La2Ir3Sn5 in Ibam, (010)-oriented surface / r²SCAN / r2SCAN-calculated energy of nondissociative adsorption of H2O -0.78 eV
Ge4Se9 in Pca21 / HSE06 / computed minimum direct energy gap 2.28 eV / bandgap calculated with spin–orbit coupling (SOC) 2.24 eV
barium thiocyanate in C2/c / HSE06 / computed minimum direct energy gap 5.14 eV / bandgap calculated with spin–orbit coupling (SOC) 5.12 eV
NiPdSi2 in Pmc21, (110)-oriented surface / r²SCAN (remark: on (110), with the saddle 0.36 eV below the gas) / r2SCAN activation energy for H2S dissociation from the gas phase 0.00 eV
double perovskite Ba2ZnMoO6 / r2SCAN+U / ΔHf -2.57 eV/atom
TbZn3P3 in P63/mmc / HSE06 (remark: 4f levels left out) / computed minimum direct energy gap 1.91 eV / bandgap calculated with spin–orbit coupling (SOC) 0.69 eV
Co5Al3 in Cmmm, (110) surface / PBEsol / specific surface energy 2.58 J m-2
Sc2AlB6 in P6/mmm / r²SCAN / total magnetic moment per atom 0.00 μ_B/atom
KLiSe in P4/nmm / r²SCAN / ΔHf -1.41 eV/atom
Zn3TeS2 in Imm2 / HSE06 / ΔHf -0.81 eV/atom
FeSi23O48 in C2 / r²SCAN (remark: the magnetic order is undecided) / largest atom-resolved magnetic moment 2.97 μB / saturation magnetic polarisation Js 0.05 T / ferromagnetic stabilization energy relative to the lowest competing magnetic order 0.0 meV per magnetic atom
ZrTa2C in Cmmm, Si_i center / r²SCAN (remark: with one C atom pushed out of its site) / relaxation volume Ω_rel of an interstitial silicon atom 18.2 Å³
Ca2Al2Sn2O9 in Pbcn, F_i center / r2SCAN, against HSE06's band edges / deepest defect energy level (above the VBM or below the CBM, whichever is closer) 2.27 eV / acceptor ionization energy 2.57 eV
Sr3Zr2O7 in Ccce / HSE06 / computed band-gap energy 5.44 eV
Mg3MoN4 in Pmn21 / r2SCAN+rVV10 / ΔHf -1.03 eV/atom
TiCuGe in Pnma / r²SCAN / elongation ratio of the Wulff shape 1.06 / Wulff shape flatness 1.05 / fraction of the Wulff shape covered by the predominant {hkl} family 34.8 % / mean surface energy of the equilibrium morphology 1.64 J m-2 / E_form (5 nm NP) -0.273 eV/atom / Wadell sphericity of the Wulff polyhedron 0.94
MgZn2Se3 in Cc, (010)-oriented surface / band alignment in G0W0 (on r2SCAN's bands) / G0W0 ionization potential 7.19 eV / G0W0 electron affinity 3.87 eV / E_CBM − E(H⁺/H₂) at pH 7 (G0W0, vacuum energy scale) 0.16 eV / O₂/H₂O redox energy at pH 7 relative to the G0W0 quasiparticle VBM 1.93 eV / limiting driving force for water splitting at pH 7 on the most stable surface (G0W0) 0.16 eV
Ca2Fe7O11 in C2/m / r2SCAN+rVV10 / computed band-gap energy 0.00 eV
petzite (Ag3AuTe2), (211)-oriented surface / r2SCAN+rVV10 (remark: perhaps lowered by a distortion) / specific surface energy 0.51 J m-2
Ag5Cd8 in I-43m / r2SCAN+rVV10 / total magnetic moment per atom 0.00 μ_B/atom
HfTa2C2 in Immm, (001) surface / PBEsol / specific surface energy 3.08 J m-2
Zr2AlSi in Amm2, (100)-oriented surface / r²SCAN / specific surface energy 1.96 J m-2
TiMnB3 in Cmcm, (010) surface / r²SCAN (remark: on (010), O next to Mn, H to B and Mn) / ΔE‡_diss(H2O*, r²SCAN) 0.76 eV / r2SCAN activation energy for H2O dissociation from the gas phase 0.27 eV / r2SCAN TS energy for H2O dissociation relative to the gas-phase molecule and clean surface 0.265 eV
Nb2Co4P3 in P-62m / r²SCAN / volumetric mass density 7.87 g/cm3 / energy above the lowest-energy combination of other phases 4 meV atom⁻¹ / cohesive energy Ec 5.40 eV/atom / N(EF) 0.34 per eV per atom